DFT results

When undoped SiO2 (quartz, P3121) is measured, the band gap is 9.0 eV (approximate). Within HISS, Ga on the Si site (GaSi) (site 2 of 2) in silicon dioxide (Cc, no. 9) (1 in 16) is found to have a computed largest Eg near the Fermi energy of 7.202 eV, a computed energy gap between occupied and unoccupied states of 0.628 eV, a net spin magnetization integrated over the cell of 1 μ_B and a largest single-site spin moment (m_max) of 0.432 μ_B.
Within HSE06, In on the Cd site (InCd) in BiBr6CdCs (P312, no. 149) (1 in 6) is found to have a computed largest Eg near the Fermi energy of 2.052 eV, a computed energy gap between occupied and unoccupied states of 1.001 eV, a net spin magnetization integrated over the cell of 1 μ_B and a largest single-site spin moment (m_max) of 0.406 μ_B.